Calculated properties

We ran r2SCAN on M-type LuTaO4 in C2/c, No. 15 and found that its formation energy is -3.52 eV per atom.

When Na2CuCr2O8 in P-1, No. 2 is calculated with r2SCAN+U+rVV10, the shear modulus is 20 GPa and the Young's modulus is 52 GPa.

When interstitial Ag in GeO2 in P2/m is calculated with r2SCAN, the volume that one added Ag atom takes up is 7.7 Å³ and the change of the cell's net moment with one Ag atom added is 0.00 μB.

When Cs2SnO3 in Cmcm is calculated with r2SCAN, the bulk modulus is 47 GPa.

We ran RPBE on the (001) Mo2N surface in Cmcm, No. 63 (slab: large) and found that its adsorption energy of H by RPBE is -0.53 eV, its adsorption energy of N by RPBE is -1.07 eV and its adsorption energy of H less that of N by RPBE is 0.54 eV.

When Sr2CuRuO6 in P2_1/m, No. 11 is calculated with r2SCAN, the calculated band gap is 0.36 eV.

We ran r2SCAN on chalcopyrite CdSiSb2 and found that its volume is 30.3 Å³ per atom.

We ran r2SCAN on V8GeSi9As6 in Pmm2, No. 25 and found that its calculated band gap is 0.00 eV.